DFT results

| formula | symmetry | case | theory | remark | substitutional energy [eV] |
|---|---|---|---|---|---|
| GeSi2O6 | No. 5 | Sb-for-Ge substitution, 1 out of 4 | DFT (r2SCAN) | doubtful: it includes the strain energy of another functional's geometry | 2.85 |
| LiCd5O3F5 | No. 160 | Ga-for-Cd substitution (next to 1 F and 3 O), 1 out of 10 | PET-MAD-S 1.6 (machine-learned potential) | - | -1.76 |
| Ga2AlAs3 | No. 156 | Pb-for-Ga substitution (site 1 of 2), 1 out of 8 | DFT (LDA) | doubtful: it includes the strain energy of another functional's geometry | 1.73 |
| BiSb3Se3Te3 | No. 8 | P-for-Te substitution (site 3 of 3), 1 out of 9 | PET-OMat-S (machine-learned potential) | doubtful: it includes the strain energy of another functional's geometry | 0.90 |
| MoW3S8 | No. 44 | Re-for-W substitution (site 1 of 2), 1 out of 6 | r2SCAN+rVV10 | doubtful: it includes the strain energy of another functional's geometry | 1.75 |
| InGaSSe | No. 160 | Sb-for-Se substitution, 1 out of 7 | DFT (LDA) | doubtful: it includes the strain energy of another functional's geometry | 1.63 |
| Nb2CSn MAX phase | - | Pb-for-Sn substitution, 1 out of 8 | DFT-PBE | doubtful: it includes the strain energy of another functional's geometry | 0.53 |
| Li2TaNbO6 | No. 146 | Pb-for-Li substitution (site 1 of 2), 1 out of 8 | DFT-PBEsol | doubtful: it includes the strain energy of another functional's geometry | 4.31 |
| PtAu | No. 123 | Zn-for-Au substitution (next to 8 Au and 4 Pt), 1 out of 12 | PET-OMat-S (machine-learned potential) | - | -0.92 |
| RuCuAl3 | I4mm | Ge substituting for Al (next to 2 Al, 4 Cu and 4 Ru), 1 in 15 | optB88-vdW | doubtful: it includes the strain energy of another functional's geometry | 1.37 |
| WMo3S8 | No. 187 | Ga-for-W substitution, 1 out of 4 | MACE-MPA-0+D3(BJ) (machine-learned potential) | - | 2.88 |
| Si5C2Ge3 | Cm | Al substituting for Si (site 3 of 5), 1 in 15 | DFT-PBE | - | 0.26 |